DFT results

Formula; Case; Theory; Remark; A_iso(¹⁷⁷Hf) [MHz]; Dipolar ¹⁷⁷Hf hyperfine coupling constant T (A∥ = a_iso + 2T) [MHz]
monoclinic HfO2; In-vacancy pair (In_Hf–V_O), charge -2, spin 1/2, on the O site with 3 Hf at a mean 2.08 Å, about C1 symmetry, nucleus: Hf with 7 O at 2.08 to 2.23 Å, 3.33 Å from the atom with the most spin; r2SCAN on HSE06 geometries; "hardly checked against measurements for such a metal; the orbital term is left out, and may be large; the isotropic part lacks core polarization"; -18.3; 3.05